Crystal  Case  Theory  Remark  Energy of the Ta interstitial/interstitialcy relative to the lowest-energy Ta configuration there [eV]
Ta transport along the coincidence interface of Rh(111) with SiO2(0001) (α-quartz, O-terminated)  commensurate 13:4 interface supercell, rotated 13.9°, SiO2 strained -1.5%/-1.5%  PBEsol  the same calculation in r2SCAN missed its lab check; an idealized interface; metastable, as the host can rebuild around the defect  1.59